r2SCAN+rVV10 predicts that 3R-Ta2CS2 in R-3m has an elastic tensor component C11 of 302 GPa, an elastic tensor component C12 of 65.3 GPa, an elastic tensor component C13 of 20.4 GPa, an elastic tensor component C33 of 57.3 GPa, an elastic tensor component C44 of 15.1 GPa and an elastic tensor component C14 of -5.2 GPa.
r2SCAN gives Ag2ScAlO4 (silver scandium aluminum oxide) in P-3m1, no. 164 an energy above the convex hull of 67 meV per atom, a cohesive energy (E_coh) of 5.36 eV/atom and a mass per unit volume of 5.90 g/cm³.
r2SCAN predicts that intermetallic Ca2ZnAl in P4/mmm, no. 123 has a mean net atomic charge of Ca from Bader analysis of 1.28 e, a mean net atomic charge of Zn from Bader analysis of -1.10 e and a mean net atomic charge of Al from Bader analysis of -1.47 e.
r2SCAN predicts that FePd9Sn2 in P4/mmm has a modulus of rigidity (G) of 56.2 GPa, a Young's modulus of 152 GPa, a Poisson ratio (ν) of 0.35, a mass per unit volume of 11.2 g/cm³, a bulk modulus under hydrostatic loading of 172 GPa and a universal anisotropic index of 0.85.